{"formula": "In6Al3GaP10", "sg": "Pm", "case": "-4.5% biaxial strain in the (100) plane, other dimensions held", "xc": "PBEsol", "hole mass (harmonic mean over directions) [m_e]": 0.254, "energy relative to the unstrained cell [meV/atom]": 58.16, "mean in-plane stress, positive in tension [GPa]": -9.651}
{"formula": "Br2Cl4KMoRb", "sg": "C2, monoclinic", "case": "+2.4% [001] uniaxial strain", "xc": "r2SCAN", "volume [Å³/atom]": 29.8}